Within LAK on r2SCAN geometries, a metal with a share of the trapped electrons at an O vacancy holding one H (charge -1; with two electrons trapped on metals) in low-density amorphous InGaZnO4 (5.53 g/cm³) (remark: such values missed their lab check; a learned potential made the glass; some sites may ionize in a larger cell; some sites aren't minima in HSE06; some sites include a lasting rearrangement of the glass; most sites are probably less stable than at charge +1) is found to have a size of the quadrupole coupling C_Q of ⁶⁷Zn (mean over 12 sites where that is Zn) of 33.0 MHz, a size of the quadrupole coupling C_Q of ⁶⁷Zn (lowest of 12 sites where that is Zn) of 18.2 MHz, a size of the quadrupole coupling C_Q of ⁶⁷Zn (highest of 12 sites where that is Zn) of 50.6 MHz and a scatter (1σ) of the size of the quadrupole coupling C_Q of ⁶⁷Zn (over 12 sites where that is Zn) of 10.2 MHz.